Simulation summary

## monoclinic In2Tl3KI6 (C2/m)
r²SCAN+rVV10 shifted to the HSE06 gap results
long-wavelength refractive index: 2.36
high-frequency relative permittivity: 5.58
real part of the complex refractive index at 589 nm: 2.60
Δn (long-wavelength limit): 0.004
refractive-index anisotropy at 589 nm: 0.011
photon energy at which the direct absorption coefficient reaches 1 μm⁻¹: 2.53 eV